crystal	space group	case	method	remark	relaxation energy (charge 0, from the geometry of charge -1) [eV]	Huang Rhys factor (charge 0, from the geometry of charge -1)	effective phonon energy (charge 0, along the 0/-1 configuration coordinate) [meV]	relaxation energy (charge -1, from the geometry of charge 0) [eV]	Huang Rhys factor (charge -1, from the geometry of charge 0)	effective phonon energy (charge -1, along the 0/-1 configuration coordinate) [meV]
monoclinic hafnia	#14	Mn substitutional on Hf, net spin moment: 3 μB for charge 0, 4 μB for charge -1	HISS	such values missed their lab check	1.31	30	39	1.49	36	38